Crystal, System, Method, Remark, O IAO charge (ground state) [e]
orthorhombic Hf0.5Zr0.5O2(100) slab supported on non-crystalline SiO2, "O atom (bonded to 1 Si at 1.61 Å, 1 Zr at 2.17 Å and 1 Hf at 2.49 Å; 2.9 Å from the defect's centre; 0.2 Å into the amorphous SiO2 from the interface) at an O vacancy with added Cl (charge 0; spin moment 1 μB; 0.6 Å into the orthorhombic Hf0.5Zr0.5O2 from the interface) in a stack", HSE, one small model of the interface; the alloy is an ordered stand-in, -0.88
amorphous SiO2 capped with amorphous HfO2, O atom (bonded to 3 Hf at 2.04 to 2.11 Å; 3.1 Å from the defect's centre; 2.1 Å into the amorphous HfO2 from the interface) at interstitial H (charge -1; 5.2 Å into the amorphous HfO2 from the interface) in a stack, HSE, one small model of the interface; includes a wider rearrangement of the stack, -0.77